optB88-vdW//rev-vdW-DF2 predicts that the H-transfer step from adsorbed CH₂CCH to the Ru(101̄1) surface, CH₂CCH* → CHCCH* + H* (remark: not checked against measurements) has a reaction energy for separately adsorbed reactants and products of -0.32 eV.